With rev-vdW-DF2, we obtain for a parallel bilayer of Sb2Te3 midway between AbCaB CaBcA and AbCaB AbCaB stacking (sites lettered from the bottom, anions in capitals) (remark: not checked against measurements; sensitive to the choice of valence shells) an energy relative to AbCaB CaBcA stacking of 61.05 meV per unit cell and an interlayer separation measured between the facing planes of atoms of 3.075 Å.